1. GaPdNa (Pnma): r²SCAN formation enthalpy -0.42 eV/atom
2. AgHf (P4/nmm): GGA-PBEsol formation enthalpy -0.15 eV/atom
3. Sr₃P₁₄ (P2₁/c): r²SCAN+rVV10 formation enthalpy -0.57 eV/atom
4. ZnHf2N3 (R3m): r²SCAN formation enthalpy -1.37 eV/atom
5. NaAlC₂N₄ (C2/m): r²SCAN+rVV10 formation enthalpy -0.61 eV/atom
6. Na₂BrO₃Cl (Pm): r²SCAN formation enthalpy -0.75 eV/atom
7. Fe₃GdB₂ (P6/mmm): r²SCAN formation enthalpy -0.20 eV/atom
8. CaSn(BO3)2 (R-3): r²SCAN formation enthalpy -2.63 eV/atom
9. MgS (F-43m): r²SCAN formation enthalpy -1.65 eV/atom [lab value: MgS (niningerite, Fm-3m): formation enthalpy -348 kJ/mol (298.15 K)]
10. Al₅Zr₈Sc₇ (P4/m): r²SCAN formation enthalpy -0.27 eV/atom
11. Hf3Ni4Bi4 (P-43m): r²SCAN formation enthalpy -0.33 eV/atom
12. Pd₃Na₄ (P6/mmm): r²SCAN formation enthalpy -0.10 eV/atom
13. Zn₄Y₃CsTe₂ (R-3m): r²SCAN formation enthalpy -0.90 eV/atom
14. LaZnAsO (R-3m): r²SCAN formation enthalpy -2.06 eV/atom
15. Ga₂CoMn (I4/mmm): r²SCAN formation enthalpy -0.13 eV/atom
16. MoAlScO₆ (Pbcn): r²SCAN+U formation enthalpy -2.86 eV/atom
17. magnesium orthotellurate (R3): r²SCAN formation enthalpy -2.33 eV/atom
18. Ag₂SrNaP₂ (P-3m1): r²SCAN formation enthalpy -0.55 eV/atom
19. Li₆NdB₃O₉ (P2₁/c): r²SCAN formation enthalpy -2.64 eV/atom
20. La₂AsH₃ (P-3m1): r²SCAN formation enthalpy -1.08 eV/atom
21. Pd₃Lu₃GeAs₂ (P3m1), no spin: r²SCAN formation enthalpy -1.04 eV/atom
22. Fe₂O₅P (C2/c): r²SCAN+U formation enthalpy -2.08 eV/atom
23. SnZnK₅Rb₂ (P-6m2): r²SCAN formation enthalpy -0.07 eV/atom
24. As₈O₁₁ (P1): r²SCAN formation enthalpy -1.19 eV/atom
25. ZnCsCl₃ (Amm2): r²SCAN+rVV10 formation enthalpy -1.84 eV/atom
26. Ag₇Mg₈LiSb₈ (I-4m2): LAK formation enthalpy -0.18 eV/atom
27. K4HgAs2 (R-3m): r²SCAN+rVV10 formation enthalpy -0.55 eV/atom
28. calcium sulphate (Cmcm): r²SCAN formation enthalpy -2.35 eV/atom [lab value: formation enthalpy -342.4 kcal/mol (anhydrite, 298 K)]
29. Pt₃Ba₂KSb₃ (P6₃/mcm): r²SCAN+rVV10 formation enthalpy -0.84 eV/atom
30. InZn₂LiO₄ (Pc): r²SCAN formation enthalpy -1.76 eV/atom
31. HgRb₆Te₄ (P6₃mc): r²SCAN+rVV10 formation enthalpy -1.09 eV/atom
32. garnet-type Lu₂Ca₃Ge₃O₁₂: r²SCAN formation enthalpy -2.92 eV/atom